{"formula": "Gd2Si2O7", "sg": "#12", "case": "neutral O vacancy (V(O)) (site 3 of 3), 33-atom supercell", "xc": "DD-r2SCANH", "calculated largest Eg near the Fermi energy [eV]": 5.101, "calculated electronic gap between occupied and empty levels [eV]": 5.101, "total spin magnetic moment of the cell [Bohr magnetons]": 42, "maximum atom-resolved spin moment [Bohr magnetons]": 6.955}
{"formula": "Pt4AuZn10", "sg": "#12", "case": "neutral Au-on-Pt antisite defect (Au(Pt)) (site 2 of 2), 45-atom supercell", "xc": "SG4", "DOS near EF (about ±0.4 eV) [states/eV per atom]": 0.331}
{"formula": "LaInAl", "sg": "#62", "xc": "r2SCAN", "E_form [eV per atom]": -0.57}
{"formula": "ordered Mg0.5Hg0.5S", "sg": "#33", "xc": "PET-OMat-S (machine-learned potential)", "softest optical mode frequency at q = 0 (negative if unstable) [cm-1]": 27.48}
{"formula": "TlGeVCl6", "sg": "P312", "xc": "r2SCAN", "maximum atom-resolved spin moment [Bohr magnetons]": 1.872}
{"formula": "ordered OsSi0.25Ge0.75", "sg": "#146", "xc": "HSEsol", "calculated bandgap [eV]": 0.96}
{"formula": "Zr3PtCu2Al3", "sg": "P-62m", "case": "(10-10) surface, 11.4 Å film", "xc": "r2SCAN", "E_surf [J/m²]": 2.21}
{"formula": "Sr3BeN2O", "sg": "#123", "case": "(110) face, thickness t = 10.6 Å", "xc": "r2SCAN", "calculated minimum direct band gap [eV]": 1.336}